Calculations on BiTaCs<sub>2</sub>O<sub>6</sub> (space group #225) with LAK yield a calculated VBM–CBM gap of 0.00 eV.
With vdW-DF3-opt2, we obtain for Ta<sub>3</sub>C<sub>2</sub> (space group #164) a V/N of 12.8 Å³ per atom.
Calculations on HfTe<sub>3</sub> (space group #11) with rVV10 yield a calculated VBM–CBM gap of 0.00 eV.
Calculations on PdIrY<sub>2</sub>C (space group #123) with DFT-r2SCAN yield a ρ of 8.602 g/cm³, a nearest-neighbor distance averaged over all atoms of 2.384 Å, a unit-cell edge length a of 4.971 Å, a unit cell dimension c of 3.815 Å and a ⟨d⟩ from the Pd site to its 22 NNs of 3.580 Å.
With DFT-r2SCAN, we obtain for InSc<sub>4</sub>GaN<sub>6</sub> (space group #156) a V/N of 11.3 Å³ per atom.
Calculations on MoWNbTa (space group #99) with SCAN+rVV10 yield a DOS near E<sub>F</sub> (about ±0.2 eV) of 0.568 states/eV per atom and a ⟨v<sub>F</sub>⟩ of 7.651 10⁵ m/s.
With SevenNet-l3i5 (machine-learned potential), we obtain for PtRbCsH<sub>2</sub> (space group #160) (remark: doubtful: it relaxed to a cell whose proportions differ from the given one's by over 8%) a lowest zone-center optical phonon frequency (negative if imaginary) of 51.45 1/cm.
Calculations on IrNiGeSi (space group Pmc21) with DFT-HSE06 yield a DOS near E<sub>F</sub> (about ±0.2 eV) of 0.242 states/eV per atom.